[PBE0] sodium orthostannate (P-1): calculated band gap = 4.52 eV